Task: estimate the HSE06 on r2SCAN geometries result for a Ga atom (bonded to 4 O; 3.71 Å from the defect) at an O vacancy holding two H (charge +2; as one H on metal and a hydroxyl; the missing O was bonded to 2 In, 1 Ga and 1 Zn; nearest metals Ga at 2.0 Å, In at 2.2 Å, Zn at 2.5 Å, In at 2.5 Å and Zn at 3.2 Å) in glassy InGaZnO4 (remark: such values missed their lab check; a learned potential made the glass).
Answer: ⁷¹Ga NMR quadrupolar coupling parameter C_Q -21.5 MHz